ScPd3Au3 [#148] by PET-MAD-S 1.6 (machine-learned potential) -> heat of formation -0.51 eV/atom
In2GaP2As [#6], neutral phosphorus vacancy defect (site 2 of 4), 24-atom supercell, referenced to the pure elements by WC (remark: doubtful: it includes the strain energy of another functional's geometry) -> ΔEf 2.46 eV
NbMoN(100) [#129], film 7.7 angstroms in thickness by PBEsol -> surface energy σ 3.33 J m⁻²
Li2MnZrSe4 [P2/m] by PBEsol (remark: not the ground state) -> density of states within about 0.4 eV of the Fermi energy 0.257 states/eV per atom, electron spin polarization in an energy window around EF 29.95 %, max. atomic spin moment ms 4.189 Bohr magnetons